gallium zinc oxide (amorphous, 2 Ga per 1 Zn), O atom (bonded to 2 Ga and 1 Zn; 2.95 Å from the defect) at an O vacancy (charge 0; the missing O was bonded to 2 Ga and 1 Zn; nearest metals Ga at 1.5 Å, Ga at 1.7 Å, Zn at 2.6 Å, Zn at 3.2 Å and Ga at 3.6 Å) by DFT-r2SCAN (remark: such values missed their lab check; a learned potential made the glass) => C_Q(¹⁷O) 5.83 MHz, quadrupolar asymmetry parameter ηQ 0.44